Calculated properties

According to r2SCAN+rVV10, zinc- and titanium-codoped wurtzite GaN, with 8.33% and 8.33% of cation sites occupied, respectively ((0001)-oriented film at +2% biaxial strain, single Ga$_{40}$Zn$_{4}$Ti$_{4}$N$_{48}$ special quasirandom structure) has an average effective coordination number of Ga of 4.0, a mean bond length at Ga sites of 1.962 Å, an average effective coordination number of Zn of 4.0, a mean bond length at Zn sites of 2.047 Å, an average effective coordination number of Ti of 3.9 and a mean bond length at Ti sites of 1.942 Å. According to LC-ωPBE-D3(BJ)/SMD//B3LYP-D4, Si-H cleavage by H2O(l) in SiH$_{2}$(SiH$_{3}$)-H (cluster model for Si) (3 additional explicit water molecules, pure water, associative pathway, not the lowest one found) (remark: this method missed its lab check) has a Gibbs free energy barrier at 25 °C (largest rise from the reactants or any preceding minimum) of 135.4 kJ/mol. According to PBEsol + non-self-consistent spin-orbit coupling on rescaled r2SCAN geometries, a freestanding NW (wire axis ∥ [110], D = 0.92 nm) of TaP [#109] (20 atoms per unit cell, composition Ta$_{10}$P$_{10}$, T = 300 K, transport along the wire axis) (remark: not checked against measurements) has a conductance in the ballistic limit of 3.14 G₀, a ballistic conductance per unit cross-sectional area of 0.368 ×10¹⁵ S/m², a Sharvin conductance per unit area relative to the bulk value of 9.65 and a conductivity relative to bulk at the same constant relaxation time of 6.69. According to DFT-r2SCAN, a free-standing 0.67 nm thick (110) film of Rh [Fm-3m] (5 atomic layers, with 9.8 N atoms/nm² adsorbed in an ordered layer on the top face, 300 K, current along [001]) (remark: not checked against measurements; magnetic here, unlike the bulk, perhaps spuriously; functionals differ widely on its moments) has a ballistic conductance per unit width G/W of 9.40 G₀/nm, a ballistic conductance per unit cross-sectional area of 1.08 ×10¹⁵ S/m², a Sharvin conductance per unit area relative to the bulk value of 0.455, a conductivity relative to bulk at the same constant relaxation time of 0.199, a relative contribution of the majority spin channel to the total ballistic conductance of 58 % and a ballistic conductance normalised by that of the bare film for the same transport direction of 0.696. At the DFT-r2SCAN level, a Zn atom (bonded to 4 O; 3.98 Å from the defect) at interstitial H (charge -1; as H on metal; nearest metals Ga at 1.7 Å, Zn at 1.7 Å, Zn at 2.8 Å, Ga at 3.1 Å and Zn at 3.2 Å) in amorphous InGaZnO4 (remark: not checked against measurements; a learned potential made the glass; usually not the lowest form at this charge; without the cell's charged background, about 0.2 eV higher per unit of positive charge; with the core hole its sign may differ) shows a Zn 1s BE shift (initial state only) vs. mean Zn BE of the defect-free film of -0.40 eV and a Zn 1s BE shift (initial state only, same atom, defective minus pristine) of 0.12 eV. According to r2SCAN + T-matrix and Boltzmann transport, In$_{\mathrm{Ge}}$ in tetragonal GeO$_{2}$ (-1 charge state, 1 × 10²⁰ defects per cm³, excluding scattering by free carriers, isotropic average) (remark: this method missed its lab check on dopants that give free carriers; the defect's scattering is probably a little low) has a lattice thermal conductivity (T = 300 K, boundary mean free path Λ$_{b}$ = 20 nm) of 13.1 W/(m·K), a lattice thermal conductivity (T = 300 K, boundary mean free path Λ$_{b}$ = 100 nm) of 22.2 W/(m·K) and a lattice thermal conductivity (T = 300 K, boundary mean free path Λ$_{b}$ = 1000 nm) of 33.3 W/(m·K). According to r2SCAN+rVV10, Na on free-standing graphene with a 21.8° tilt GB (5-7 defects) (transition-state structure for through-plane migration across the sheet) has an absolute out-of-plane displacement from the sheet mid-plane of 0.07 Å, a q$_{Bader}$(Na) of 0.82 e, a Hirshfeld magnetic moment of Na of 0.10 μB, a total magnetisation of 1 μB, a closest Na–C distance of 1.93 Å and a sheet deformation energy of 8.42 eV. At the HSE06 on r2SCAN geometries level, the γ-line for a rigid shift of 1/2[1$\bar{1}$0] on the (111) plane of SiC [#216] (shuffle set, 2% biaxial tensile strain in the slip plane) (remark: not checked against measurements) shows a γ$_{us}$ (normal and lateral relaxation) of 3926 mJ/m². At the DFT-r2SCAN level, a Si vacancy near the interface of SiO2 on the polar faces of 4H-SiC (3.8 Å into the 4H-SiC from interface 2, the C face, (000-1), of 4H-SiC against SiO2, at a site bonded to 4 C, Fermi level at the VBM of 4H-SiC, against Si) (remark: one site in one model; not checked against measurements) shows a formation energy (q = -1) of 8.51 eV, a formation energy (q = -2) of 10.56 eV, a formation energy (q = -3) of 13.12 eV and a formation energy (q = -4) of 16.19 eV. At the harmonic transition-state theory on RPBE//rev-vdW-DF2 level, *RuOF → *RuO + *F on Ru(0001) predosed with boron to 23.6 atoms nm⁻² (simulation cell of 1.02 nm² in the surface plane) (remark: the surface itself rearranges; the layer rearranges into a lower form than its reference; the layer has a lower arrangement that the search missed; the search may have missed a lower arrangement of the layer; only an estimate, as no saddle converged) shows a 300 °C reverse rate constant per site at unit coverages, log10(k/s⁻¹) of 2.3. At the DFT-r2SCAN level, an O atom (bonded to 1 In and 2 Ga; 3.04 Å from the defect) at an O vacancy (charge 0; the missing O was bonded to 2 In, 1 Ga and 1 Zn; nearest metals In at 1.4 Å, Ga at 1.6 Å, In at 2.5 Å, Zn at 2.6 Å and Ga at 3.7 Å) in amorphous indium gallium zinc oxide with an atomic ratio of In:Ga:Zn = 1:3:2 (remark: not checked against measurements; a learned potential made the glass; with the core hole its sign may differ) shows an O 1s BE shift (initial state only) vs. mean O BE of the defect-free film of 0.22 eV and an O 1s BE shift (initial state only, same atom, defective minus pristine) of 0.05 eV. At the r2SCAN+rVV10 level, a Si dangling bond (backed by two Ge and one Si) near the interface of HfO2/SiO2 on Si0.75Ge0.25(001) strained to Si (0.6 Å into the Si0.75Ge0.25 from interface 4, the lower (001) face of Si0.75Ge0.25 against SiO2, total charge 0, reaction: Si• + H2O → Si-OH + H) (remark: one path at one site in one model; the released atom ends up bonded, not free; may include a change elsewhere in the stack; not checked against measurements) shows an activation barrier in the forward direction of 1.12 eV, a reverse activation energy of 1.21 eV and a reaction energy ΔE$_{r}$ (E$_{FS}$ − E$_{IS}$) of -0.09 eV.